Calculated properties

(2×1)-reconstructed Si(100) surface with each dimer atom capped by a single F, etch step (*Si)CF3 → *SiF + CF2(g) (CF2 leaving; once the site has reacted with 2 F2; C in place of the reacting Si atom), lateral cell size: 1.18 nm² / r2SCAN+rVV10 (remark: its k-points omit Γ, so the gap may be too wide; may include the relief of strain in an etched pit; other bonds change too) / calculated electronic band gap of the thin slab model at the end of the step, including surface states, with any evolved gas removed 1.56 eV
a-Si3N4 surface at coverages of 4.3 nm⁻² for NH2 and 4.3 nm⁻² for NH, etch step (*N)3Si(NH2) + HF(g) + HF(g) → (*N)2SiF(NH2) + *NH + HF(g) (HF breaking the Si-N back bond, with a second HF as the proton's relay), Si center with Si-N distances of 1.72, 1.75, 1.77 and 1.77 Å before reaction, 1.77 Å bond cleaved, 1.16 nm² simulation cell / HSE06-D3(BJ)//r2SCAN+rVV10 (remark: one patch of a glass that a learned potential made; one site of one small amorphous model; the surface is metastable, as it has a lower form) / calculated pre-reaction bandgap of the thin slab with surface states 4.34 eV / HOMO level of the slab before the etch step (E_vac = 0) -5.17 eV / position of the slab's lowest empty level prior to reaction, with the vacuum level set to zero -0.83 eV
Cl/Si0.5Ge0.5(100)-(2×1) at a coverage of one Cl on each dimer atom, etch step (*Si)GeCl3 → *SiCl + GeCl2(g) (GeCl2 leaving; once the site has reacted with 2 HCl), 1.22 nm² cell, at the germanium atom that initially has bonds of 2.15, 2.16 and 2.16 Å to chlorine and 2.45 Å to silicon and loses the 2.16 and 2.45 Å bonds / HSE06-D3(BJ)//r2SCAN+rVV10 (remark: includes the strain of a crowded layer; its k-points omit Γ, so the gap may be too wide; may include the relief of strain in an etched pit; one random arrangement of the alloy) / calculated electronic band gap of the thin slab model at the end of the step, including surface states, with any evolved gas removed 2.09 eV / top of the slab's occupied states relative to vacuum at the end of the step, with any evolved gas removed -6.58 eV / vacuum-aligned lowest unoccupied level of the product slab, free of gaseous products -4.49 eV
a-SiO2 with Si-CH3 species at an areal density of 4.1 nm⁻², etch step (*O)3Si(CH3) + HF(g) + NH3(g) → (*O)3SiF + CH4(g) + NH3(g) (HF replacing CH3, with NH3 as the proton's relay), at the Si atom initially coordinated to three O at 1.61, 1.64 and 1.66 Å and one C at 1.84 Å, breaking the 1.84 Å bond, 1.45 nm² supercell / r2SCAN+rVV10 (remark: may include the release of crowding strain; one patch of a glass that a learned potential made; one site of one small amorphous model) / calculated electronic band gap of the thin slab model at the end of the step, including surface states, with any evolved gas removed 5.99 eV
H-covered 4H-SiC(000-1), reaction SiH3(g) + H* → SiH4(g) (abstraction by a radical) at a surface C atom, 0.98 nm² cell / HSE06-D3(BJ)//r2SCAN+rVV10 (remark: its k-points omit Γ, so the gap may be too wide) / calculated pre-reaction bandgap of the thin slab with surface states included 3.81 eV / E_HOMO (slab, vs. vacuum, before reaction) -4.56 eV / slab ε_LUMO referenced to the vacuum level (before reaction) -0.75 eV / calculated thin-slab E_g at the TS including surface states 2.05 eV / calculated thin-slab band gap with surface states for the product surface after any gaseous product has desorbed 1.94 eV / top of the slab's occupied states referenced to vacuum after the step once any gaseous product has left -4.64 eV
(2×1)-reconstructed Ge(100) surface with each dimer atom capped by a single H, etch step (*Ge)2(*GeH)GeF + HF(g) → (*Ge)(*GeH)GeF2 + *GeH (HF breaking the Ge-Ge back bond), lateral cell size: 1.28 nm² / HSE06-D3(BJ)//r2SCAN+rVV10 (remark: its k-points omit Γ, so the gap may be too wide) / calculated pre-reaction bandgap of the thin slab with surface states 1.75 eV / HOMO level of the slab before the etch step (E_vac = 0) -5.41 eV / position of the slab's lowest empty level prior to reaction, with the vacuum level set to zero -3.66 eV / calculated E_g of the thin slab at the TS, surface states included 1.69 eV / calculated bandgap of the thin slab with surface states in the adsorbed-product configuration 1.78 eV
Si2N2O (amorphous, surface groups per nm²: 1.7 NH2, 3.4 OH, 3.4 NH), etch step (*NH)2(*O)SiF + HF(g) → (*NH)2SiF2 + *OH (HF breaking the Si-O back bond), at the Si initially coordinated to one F (1.59 Å), one O (1.64 Å) and two N (1.69, 1.71 Å), cleavage of its 1.64 Å bond, 1.18 nm² surface cell / HSE06-D3(BJ)//r2SCAN+rVV10 (remark: its edge-sharing tetrahedra may be unusually reactive; one patch of a glass that a learned potential made; one site of one small amorphous model; the surface is metastable, as it has a lower form) / calculated bandgap of the thin slab with surface states in the adsorbed-product configuration 5.26 eV
AlN(0001), with NH2 on three in four of the top Al atoms and NH3 on the rest, etch step *Al + *NH2 + HCl(g) → *Al-Cl + NH3(g) (HCl turning NH2 into NH3), 1.00 nm² cell / HSE06-D3(BJ)//r2SCAN+rVV10 (remark: one edge is a state of the slab's back; other bonds change too; the polar slab has an unscreened field) / calculated electronic band gap of the thin slab model at the end of the step, including surface states, with any evolved gas removed 2.40 eV / top of the slab's occupied states relative to vacuum at the end of the step, with any evolved gas removed -5.41 eV / vacuum-aligned lowest unoccupied level of the product slab, free of gaseous products -3.01 eV